DFT results

PBE predicts that Ti4NbZr3Si8 [Pmm2, no. 25] (+2.4% biaxial strain parallel to (010), zero out-of-plane strain) has a computed Eg of 0.00 eV.

r²SCAN+rVV10 predicts that PtSSe [C2/m, no. 12] (-2.4% equibiaxial strain in (001)) (remark: doubtful) has a DOS within ~0.2 eV of EF of 0.126 states/eV per atom.